DFT results

Crystal	Case	Theory	Shortest bond from adsorbate N to surface Rh [Å]	Longest C-N bond length within the adsorbate [Å]	C-C bond length within the adsorbate [Å]
Me-amd adsorbed on Rh(111)	Me-amd: N,N'-dimethylacetamidinate	rev-vdW-DF2	2.03	1.46	1.51